First-principles data

crystal; functional; energy relative to the initial configuration [eV]
Si: silicon with 3 O and 1 Si added, structure 39cb1b; DFT-r2SCAN; -1.93